Simulation summary

Q: What does r2SCAN meta-GGA give for a neutral zirconium-on-aluminum antisite defect (site 1 of 4) in YZr₃Al₈ in P3m1 (calculated in a cell of 36 atoms)?
A: The mean radial shift ⟨Δr⟩ of the defect's first neighbours (negative if inward) is 0.059 Å and the largest atomic shift in the host crystal is 0.095 Å.

Task: estimate the r2SCAN meta-GGA result for a neutral scandium-on-rhodium antisite defect in Sc₃RhGa₂ in P4/mmm (calculated in a cell of 24 atoms).
Answer: mean radial shift ⟨Δr⟩ of the defect's first neighbours (negative if inward) 0.119 Å and largest atomic shift in the host crystal 0.153 Å

Q: What does HSE06 hybrid DFT give for the neutral lanthanum vacancy in Ca₂LaTaN₄ in Pmn2₁ (calculated in a cell of 32 atoms)?
A: The mean radial shift ⟨Δr⟩ of the defect's first neighbours (negative if inward) is 0.178 Å and the largest atomic shift in the host crystal is 0.304 Å.

Task: estimate the r2SCAN meta-GGA result for the neutral oxygen vacancy in Ba₂TlNbO₆ in R3̄ (calculated in a cell of 30 atoms).
Answer: mean radial shift ⟨Δr⟩ of the defect's first neighbours (negative if inward) 0.021 Å and largest atomic shift in the host crystal 0.618 Å

Task: estimate the r2SCAN meta-GGA result for the neutral palladium vacancy in IrPt₆Pd in P4/mmm (calculated in a cell of 32 atoms).
Answer: mean radial shift ⟨Δr⟩ of the defect's first neighbours (negative if inward) -0.059 Å and largest atomic shift in the host crystal 0.078 Å

Q: What does r2SCAN meta-GGA give for a neutral Y vacancy in Y2RuNi in Fm-3m (32-atom cell)?
A: The mean radial shift ⟨Δr⟩ of the defect's first neighbours (negative if inward) is 0.092 Å and the largest atomic shift in the host crystal is 0.186 Å.

Task: estimate the r2SCAN meta-GGA result for a neutral Y vacancy (6-fold site) in Y2SSe2 in Cmcm (30-atom cell) (remark: doubtful: the cell, or its vacuum, may be too small for this result).
Answer: mean radial shift ⟨Δr⟩ of the defect's first neighbours (negative if inward) 0.250 Å and largest atomic shift in the host crystal 0.453 Å

Q: What does r2SCAN meta-GGA give for the neutral zirconium vacancy (next to 3 C and 3 N) in HfZrCN in P3m1 (calculated in a cell of 32 atoms)?
A: The mean radial shift ⟨Δr⟩ of the defect's first neighbours (negative if inward) is 0.101 Å and the largest atomic shift in the host crystal is 0.112 Å.

Q: What does r2SCAN meta-GGA give for a neutral Ti-on-Al antisite in TiMn2Al in Fm-3m (32-atom cell) (remark: doubtful)?
A: The mean radial shift ⟨Δr⟩ of the defect's first neighbours (negative if inward) is -0.026 Å and the largest atomic shift in the host crystal is 0.046 Å.

Q: What does r2SCAN meta-GGA give for the neutral cesium vacancy (next to 4 Au, 6 Cs and 4 I) in Cs₃Au₂I in P4/mmm (calculated in a cell of 24 atoms) (remark: doubtful: the result may have an error that comes from the set-up or the analysis)?
A: The mean radial shift ⟨Δr⟩ of the defect's first neighbours (negative if inward) is 0.141 Å.

Q: What does r2SCAN meta-GGA give for the neutral niobium vacancy (site 1 of 4) in Ta₂Nb₄C₃ in Cm (calculated in a cell of 27 atoms)?
A: The mean radial shift ⟨Δr⟩ of the defect's first neighbours (negative if inward) is 0.090 Å and the largest atomic shift in the host crystal is 0.091 Å.

Q: What does HSE06 hybrid DFT give for a neutral Ge vacancy (site 1 of 2) in LuGe2TaO8 in I-4 (24-atom cell)?
A: The mean radial shift ⟨Δr⟩ of the defect's first neighbours (negative if inward) is 0.073 Å and the largest atomic shift in the host crystal is 0.138 Å.